Simulation summary

Calculations on LaAu3(CN)6·3H2O [P63/mcm, #193] with r2SCAN+rVV10 yield a nearest-neighbour O–H distance of 0.97 Å, a nearest-neighbour C–N distance of 1.16 Å, a nearest-neighbour Au–C distance of 1.98 Å and a nearest-neighbour La–O distance of 2.49 Å. With DFT-r2SCAN, we obtain for the 119Sn Mössbauer spectrum of SrIrZnSn [R3m] a chemical isomer shift of tin relative to SnO2 or CaSnO3 of 1.79 mm/s, a Sn Mössbauer ΔE_Q of -0.20 mm/s, an electric field gradient V_zz at Sn of 2.45 ×10²¹ V/m² and a Sn quadrupolar asymmetry parameter η_Q of 0.00.